DFT results

- As5 Se1 Y6 (C2/m, #12): r2SCAN net magnetic moment μ 0.00 μ_B/atom
- Ga1 Pt1 Zn2 (P6_3/mmc, #194): r2SCAN net magnetic moment μ 0.00 μ_B/atom